DD-PBE0 on HSE06 geometries predicts that a Be atom occupying a Si lattice site adjacent to a Be atom occupying a Si lattice site in 4H-silicon carbide (4H polytype, charge -1, spin 1/2, on the hexagonal site of Si and the hexagonal site of Si, about C1 symmetry, nucleus: Si with 4 C at 1.84 to 1.93 Å, 1.87 Å from the atom with the most spin) has a net spin on the atom (in its Voronoi cell) of 0.005 electrons.
DD-RSH-CAM gives the Mn interstitial in rhombohedral molybdenum disulfide (remark: a lower state may be missing; this method missed its lab check) a highest stable charge of 2 e and a lowest stable charge of 0.00 e.
DFT (PBEsol) gives the band of the bend of OH bonded to Hf and Si (mixed with the Si-O stretch of OH bonded to Si; bend of OH bonded to Si; the higher in wavenumber of 2 such; 2 modes per cell) at the reacting site before the step Hf-O-H* + HfCl4 → Hf-O-HfCl3* + HCl (earlier: HfCl4 binds at O-H and loses Cl as HCl, then H2O replaces the grafted group's Cl with OH, releasing HCl (three times)) on (101) surface of α-cristobalite SiO2 with 4.9 Q³ silanols/nm² (1.6 nm² per periodic cell) (remark: not checked against measurements; rough, from few k-points) an infrared intensity (per cell, summed over both in-plane directions) of 360 km/mol.
DFT (PBEsol) gives Ti_3 on ML 1T-PtSe2 (putative ground state, reactive adsorption included) (remark: the same calculation in r2SCAN+rVV10 missed its lab check; an atom lies within the surface; it reacts with the surface, and a lower structure may well be missing) a binding energy per atom against isolated adatoms (positive if bound) of 0.76 eV, an energy per atom relative to the bulk metal of -1.15 eV and a binding energy per atom against free atoms (positive if bound) of 6.97 eV.